1. Cl-terminated Si(100)-(2×1) (one Cl per dimer atom), etch step (*Si)2(*SiCl)SiCl + H2O(g) → (*Si)2(*SiCl)Si(OH) + HCl(g) (H2O replacing Cl), 1.18 nm² slab model: transition-state theory on r2SCAN+rVV10 (remark: this method missed its lab check on barriers) base-10 logarithm of the reaction rate in s⁻¹ per unoccupied site, starting from the gaseous reactant at 1 Torr and 25 °C -6.3, base-10 logarithm of the reaction rate in s⁻¹ per unoccupied site, starting from the gaseous reactant at 1 Torr and 250 °C -2.9, base-10 logarithm of the reaction rate in s⁻¹ per unoccupied site, starting from the gaseous reactant at 1 Torr and 600 °C -0.9, log10 of the elementary-step rate constant in s⁻¹ from the adsorbed state at T = 25 °C -1.8, log10 of the elementary-step rate constant in s⁻¹ from the adsorbed state at T = 250 °C 4.0, log10 of the elementary-step rate constant in s⁻¹ from the adsorbed state at T = 600 °C 7.1